DFT results

| Crystal | System | Theory | Remark | Result |
|---|---|---|---|---|
| pristine Ru(0001) | reaction TiCl4 → TiCl4* (between the inhibitors) at a full inhibitor layer of bis(dimethylamino)dimethylsilane (bound by SiMe2(NMe2)2 → SiC6H17N2* + ½ H2; 1.9 per nm²), 1.57 nm² surface unit cell, gas-phase pressure of 10 Pa | transition-state theory on rev-vdW-DF2//r²SCAN+rVV10 | not checked against measurements; from a constrained structure, not a true saddle; the adsorbed precursor is ionized, so this holds only at about one per cell; the inhibitors move aside, over an unknown barrier; the top may be a constrained point on the way into the layer; with estimated vibrations | Arrhenius activation energy of the reaction from the adsorbed state (250 °C) 0.37 eV; log10 of the rate constant of the reaction from the adsorbed state in s⁻¹ (250 °C) 8.6 |
| amorphous TiO2 with 4.1 OH/nm² | TiCl4 adsorbed on a full inhibitor layer of (dimethylamino)trimethylsilane (bound by SiMe3(NMe2) + H* → SiC3H9* + C2H7N; 3.4 per nm²), 1.46 nm² surface unit cell, gas-phase pressure of 10 Pa | transition-state theory on HSE06-D3(BJ)//r²SCAN+rVV10 | not checked against measurements; one patch of a glass that a learned potential made; with estimated vibrations | log10 of the equilibrium fractional coverage by the intact molecule, ignoring reactions (250 °C) -2.0 |
| amorphous SiO2 with 4.1 OH/nm² | reaction [C2H3O2]* + RuCpEt(CO)2 → [C2H3O2]Ru(C5H5)Et(CO)* + CO (RuCpEt(CO)2 = dicarbonyl(cyclopentadienyl)(ethyl)ruthenium) at a full inhibitor layer of acetic acid (bound by AcOH + OH* → C2H3O2* + H2O; 3.4 per nm²), less one molecule per cell,, surface cell area 1.45 nm² | ωB97M-V//r²SCAN+rVV10 | not checked against measurements; one patch of a glass that a learned potential made; the slab has a lower form | reaction energy (from the separated reactants to the adsorbed products) 0.73 eV; reaction energy (from the separated reactants to the separated products) 0.95 eV |
| F/TiN(111) (1 ML, adsorbed at the next-layer N sites) | reaction F* + HfCp(NMe2)3 → NMe2* + Hf(C5H5)F(NMe2)2 (HfCp(NMe2)3 = (cyclopentadienyl)tris(dimethylamido)hafnium), 0.93 nm² surface unit cell, gas-phase pressure of 10 Pa | transition-state theory on r²SCAN+rVV10 | this method missed its lab check on sticking probabilities; a lower path may exist; a structure isn't fully relaxed; crowded by its periodic images | log10 of the net rate per site in s⁻¹, ignoring competing reactions (150 °C) -25.7; log10 of the net rate per site in s⁻¹, ignoring competing reactions (250 °C) -21.9; log10 of the net rate per site in s⁻¹, ignoring competing reactions (350 °C) -19.3; log10 of the net rate per site in s⁻¹, ignoring competing reactions (450 °C) -17.4 |
| Si0.5Ge0.5(100)-(2×1), with one H on each dimer atom | SiCl4 adsorbed, 1.22 nm² cell | transition-state theory on optB88-vdW//r²SCAN+rVV10 | not checked against measurements; one random arrangement of the alloy | log10 of the rate constant of molecular desorption in s⁻¹ (150 °C) 11.8; log10 of the rate constant of molecular desorption in s⁻¹ (250 °C) 12.5; log10 of the rate constant of molecular desorption in s⁻¹ (350 °C) 13.0 |
| amorphous Si3N4 with 4.3×10¹⁴ cm⁻² NH2 and 4.3×10¹⁴ cm⁻² NH | bis(hexafluoroacetylacetonato)copper adsorbed, surface cell area 2.33 nm² | HSE06-D3(BJ)//r²SCAN+rVV10 | not checked against measurements; a lower, reacted state exists; one patch of a glass that a learned potential made; the slab has a lower form | molecular adsorption energy (negative if bound) -1.62 eV |
| hydroxylated wurtzite ZnO(0001), with 5.6 bridging OH per nm² | reaction O-H* + Ru(EtCp)2 → O-Ru(EtCp)* + EtCpH (Ru(EtCp)2 = bis(ethylcyclopentadienyl)ruthenium) at a full inhibitor layer of butanethiol (bound by BuSH + OH* → C4H9S* + H2O; 5.5 per nm²), less one molecule per cell,, 1.44 nm² cell | r²SCAN+rVV10 | not checked against measurements; from a constrained structure, not a true saddle; the polar slab has an unscreened field | transition-state energy (relative to the separated reactants) 4.00 eV; activation barrier (from the adsorbed state) 4.59 eV; shift of the transition-state energy by the inhibitor (inhibited less uninhibited surface, each at its best site) 3.24 eV |
| pristine Cu(111) | tricarbonyl(trimethylenemethane)ruthenium adsorbed, 0.88 nm² surface unit cell, gas-phase pressure of 10 Pa | transition-state theory on optB88-vdW//r²SCAN+rVV10 | not checked against measurements; a lower, reacted state exists | log10 of the equilibrium fractional coverage by the intact molecule, ignoring reactions (250 °C) -13.0 |